First-principles data

At the r2SCAN+rVV10 level, LaFe₂Si (space group R3̄m, No. 166) shows a net spin moment of 0.87 μ_B/atom.
At the HSE06 level, a (101̄0) slab of Rb₂LiCrBr₆ (space group P3̄m1, No. 164) (12.6 Å thick layer) shows a net spin moment of 0.30 μ_B/atom.